Simulation summary

| compound | symmetry | case | method | result |
|---|---|---|---|---|
| BaAg2Sn2 | I4/mmm | Rb-for-Ba substitution (Rb_Ba), 1 of 5 replaced | r2SCAN meta-GGA | cell length a 4.859 Å; c lattice constant 11.50 Å; average of the 16 shortest interatomic distances from the doping site 3.755 Å; relative change in mean atomic volume 0.330 % |
| Sr3Mg2 | P4/mmm | - | r2SCAN meta-GGA | cell length a 4.237 Å; c lattice constant 22.84 Å; mass per unit volume 2.522 g/cm3; mean distance to the closest neighbouring atom 3.700 Å; minimum interatomic distance 3.638 Å |
| ordered SnS1.6Se0.4 | P-3m1 | - | r2SCAN+D3(BJ) | cell length a 3.693 Å; c lattice constant 30.02 Å |
| CoPt4Zn | P4/mmm | - | GGA-PBEsol | cell length a 2.729 Å; c lattice constant 11.26 Å; mass per unit volume 17.92 g/cm3; mean distance to the closest neighbouring atom 2.629 Å; minimum interatomic distance 2.601 Å |